Simulation summary

| Compound | Case | Functional | Remark | Result |
|---|---|---|---|---|
| HfCl₄ adsorbed on Br-terminated Si(100)-(2×1) with one Br per dimer atom | non-dissociative adsorption, θ = 0.85 nm⁻² | HSE06-D3//r²SCAN+rVV10 | not checked against measurements | binding energy to the surface (negative if bound) -0.49 eV |
| SiMe3(NHSiMe3) adsorbed on bare cubic TaN(100), distorted | non-dissociative adsorption, θ = 0.65 nm⁻² | r²SCAN+rVV10 | this method missed its lab check; the thin slab distorts; the surface is metastable, as it has a lower form; at best metastable, as a reacted form is lower in r2SCAN+rVV10 | binding energy to the surface (negative if bound) -1.21 eV |
| Mo(NMe2)4 adsorbed on Si0.5Ge0.5(100)-(2×1), with one H on each dimer atom | non-dissociative adsorption, θ = 0.82 nm⁻² | HSE06-D3//r²SCAN+rVV10 | not checked against measurements; the gap nearly closes, so it's sensitive to the cell and method; one random arrangement of the alloy | binding energy to the surface (negative if bound) -0.89 eV |
| NF₃ on trimethylsilylated α-cristobalite SiO₂(101) (2.4 OSiMe3 and 2.4 OH per nm²) | non-dissociative adsorption, θ = 0.61 nm⁻² | HSE06-D3//r²SCAN+rVV10 | not checked against measurements; one of several forms of this termination; at best metastable, as a reacted form is lower in r2SCAN+rVV10 | binding energy to the surface (negative if bound) -0.13 eV |
| SiI₂ adsorbate on TaSi₂(101̄2), Si-terminated | - | r²SCAN+rVV10//rev-vdW-DF2 | the same calculation in rev-vdW-DF2 missed its lab check; some starts fell apart, so it may be short-lived | ΔE_ads (negative for stable adsorption) -2.55 eV; formation energy taking HI(g), SiH₄(g) and H₂(g) as reference states -2.37 eV |
| Al(EtCp)Cl2 adsorbed on Al/Ir-terminated IrAl(110) | - | optB88-vdW//rev-vdW-DF2 | the same calculation in rev-vdW-DF2 missed its lab check | ΔE_ads (negative for stable adsorption) -2.97 eV; energy of formation from Al(s), CH₄(g), HCl(g) and H₂(g) 1.51 eV |
| CH4 adsorbed on bare NiSi(010), in the setting Pnma, whose b is the shortest axis | coverage 0.89 per nm², intact | r²SCAN+rVV10 | not checked against measurements; the thin slab distorts; the surface is metastable, as it has a lower form | binding energy to the surface (negative if bound) -0.19 eV |
| BH₂F adsorbed on the Mo(111) surface | - | optB88-vdW//rev-vdW-DF2 | the same calculation in rev-vdW-DF2 missed its lab check | ΔE_ads (negative for stable adsorption) -1.81 eV; formation energy taking BH₃(g), HF(g) and H₂(g) as reference states -3.27 eV |
| HMe-amd adsorbed on Si-terminated CoSi2(111) | HMe-amd: N,N'-dimethylacetamidine | optB88-vdW//rev-vdW-DF2 | the same calculation in rev-vdW-DF2 missed its lab check | ΔE_ads (negative for stable adsorption) -1.56 eV; formation energy taking CH₄(g), NH₃(g) and H₂(g) as reference states 2.93 eV |
| acetylacetone (enol) adsorbed on bare monoclinic WO3(001) | non-dissociative adsorption, θ = 0.92 nm⁻² | HSE06-D3//r²SCAN+rVV10 | - | binding energy to the surface (negative if bound) -1.19 eV |
| SiF₄(ads) on surface-fluorinated monoclinic-phase ZrO₂(1̄11) with 18.0 F per 100 Å² | non-dissociative adsorption, θ = 0.75 nm⁻² | ωB97M-V//r²SCAN+rVV10 | not checked against measurements; the surface is metastable, as it has a lower form | binding energy to the surface (negative if bound) -0.46 eV |
| PF₃ on the (111) surface of iridium precovered with 5.6 CO species per nm² | periodic surface cell of 1.61 square nanometres | r²SCAN+rVV10//rev-vdW-DF2 | the same calculation in rev-vdW-DF2 missed its lab check on clean surfaces | ΔE_ads (negative for stable adsorption) -2.37 eV |
| HCl on non-crystalline Si₃N₄ with surface densities of 4.3 F and 4.3 NH per nm² | non-dissociative adsorption, θ = 0.86 nm⁻² | ωB97M-V//r²SCAN+rVV10 | not checked against measurements; one small patch, and a learned potential made the glass; the surface is metastable, as it has a lower form | binding energy to the surface (negative if bound) -0.37 eV |
| CH₂ICHO adsorbed on the Ru(0001) surface | - | r²SCAN+rVV10//rev-vdW-DF2 | the same calculation in rev-vdW-DF2 missed its lab check; some starts fell apart, so it may be short-lived | ΔE_ads (negative for stable adsorption) -2.48 eV; formation energy with H₂O(g), CH₄(g), HI(g) and H₂(g) as reference species 1.08 eV |
| RhF₅ adsorbed on the Rh(111) surface | - | r²SCAN+rVV10//rev-vdW-DF2 | the same calculation in rev-vdW-DF2 missed its lab check; the slab's lower magnetic state isn't used | ΔE_ads (negative for stable adsorption) -5.53 eV; formation energy relative to Rh(s), HF(g) and H₂(g) 1.04 eV |
| TaCl₅ adsorbed on TiN(111) whose next N layer is made up entirely of O, with one H per three O, attached to O | non-dissociative adsorption, θ = 1.08 nm⁻² | rev-vdW-DF2 | not checked against measurements; an idealized termination; a bond of the surface opens | binding energy to the surface (negative if bound) -0.72 eV |
| GaMe3 adsorbed on Co(0001), with a full layer of H in fcc hollows | non-dissociative adsorption, θ = 1.19 nm⁻² | rev-vdW-DF2 | not checked against measurements | binding energy to the surface (negative if bound) -0.48 eV |
| TiF4 adsorbed on Si/Ti-terminated Ti5Si3(0001) | - | RPBE//rev-vdW-DF2 | the same calculation in rev-vdW-DF2 missed its lab check; the program warned about an electronic state | ΔE_ads (negative for stable adsorption) -1.11 eV; formation energy relative to Ti(s), HF(g) and H₂(g) -6.80 eV |
| NbF4 adsorbed on Si-terminated NbSi2(10-12) | - | r²SCAN+rVV10//rev-vdW-DF2 | the same calculation in rev-vdW-DF2 missed its lab check; some starts fell apart, so it may be short-lived | ΔE_ads (negative for stable adsorption) -2.27 eV; formation energy relative to Nb(s), HF(g) and H₂(g) -5.27 eV |
| AlMe2Cl adsorbed on fluorinated α-Al2O3(0001), with 15.3 bridging F per nm² | coverage 0.73 per nm², intact | RPA+rSE@PBEsol//r²SCAN+rVV10 | not checked against measurements; counts from the monomer, though the vapour can be largely dimers | binding energy to the surface (negative if bound) -0.35 eV |
| Al(CH3)3 adsorbed on Al-terminated θ-CuAl2(001) precovered with 1.6 acac per nm² | 1.83 nm² cell, acac: acetylacetonate | rev-vdW-DF2 | this method missed its lab check on clean surfaces; the surface itself rearranges | ΔE_ads (negative for stable adsorption) -1.05 eV |
| SiMe4 adsorbed on bare β-Ga2O3(010) | coverage 0.73 per nm², intact | rev-vdW-DF2//r²SCAN+rVV10 | not checked against measurements; the surface is metastable, as it has a lower form | binding energy to the surface (negative if bound) -0.65 eV |
| AlMe2Cl adsorbed on hydroxylated bixbyite Y2O3(111), with 3.1 bridging OH per nm² | non-dissociative adsorption, θ = 0.52 nm⁻² | RPA@PBEsol//r²SCAN+rVV10 | not checked against measurements; counts from the monomer, though the vapour can be largely dimers | binding energy to the surface (negative if bound) -3.09 eV |
| ZrCl₄ on a free-standing WS₂ monolayer | non-dissociative adsorption, θ = 0.72 nm⁻² | rev-vdW-DF2//r²SCAN+rVV10 | not checked against measurements | binding energy to the surface (negative if bound) -0.42 eV |
| EtCpH adsorbed on Al-terminated RuAl(100) | EtCpH: 1-ethylcyclopentadiene | rev-vdW-DF2 | this method missed its lab check | ΔE_ads (negative for stable adsorption) -1.49 eV; energy of formation from CH₄(g) and H₂(g) 5.62 eV |
| PH₃ adsorption on isolated single-layer h-BN without a substrate | non-dissociative adsorption, θ = 0.74 nm⁻² | rev-vdW-DF2//r²SCAN+rVV10 | not checked against measurements | binding energy to the surface (negative if bound) -0.18 eV |
| WF₆ adsorption on diamond(100)-(2 × 1) with both dimer atoms each bearing one H | non-dissociative adsorption, θ = 0.99 nm⁻² | r²SCAN+rVV10 | not checked against measurements; the gap nearly closes, so it's sensitive to the cell and method | binding energy to the surface (negative if bound) -0.31 eV |
| CH4 adsorbed on fluorinated bixbyite In2O3(111), with 3.4 bridging F per nm² | coverage 0.56 per nm², intact | r²SCAN+rVV10 | not checked against measurements | binding energy to the surface (negative if bound) -0.31 eV |
| TaF₅ on the bare copper (111) surface | non-dissociative adsorption, θ = 1.14 nm⁻² | r²SCAN+rVV10 | this method missed its lab check; counts from the monomer, though the vapour can be largely dimers | binding energy to the surface (negative if bound) -0.65 eV |
| HNMe2 adsorbed on amorphous HfO2 with 6.7 F per nm² | non-dissociative adsorption, θ = 0.84 nm⁻² | r²SCAN+rVV10 | not checked against measurements; one small patch, and a learned potential made the glass; the surface is metastable, as it has a lower form; a bond of the surface opens | binding energy to the surface (negative if bound) -1.79 eV |
| HNEt2 adsorbed on hydroxylated anatase TiO2(001), with 4.7 terminal OH per nm² | non-dissociative adsorption, θ = 0.78 nm⁻² | HSE06-D3//r²SCAN+rVV10 | not checked against measurements; the real surface's reconstruction is left out; at best metastable, as a reacted form is lower in r2SCAN+rVV10 | binding energy to the surface (negative if bound) -1.19 eV |
| SiCl4 adsorbed on bare ZrN(100) | coverage 0.73 per nm², intact | r²SCAN+rVV10 | this method missed its lab check; partly dissociated, with a bond stretched by over 18%; at best metastable, as a reacted form is lower in r2SCAN+rVV10 | binding energy to the surface (negative if bound) -3.53 eV |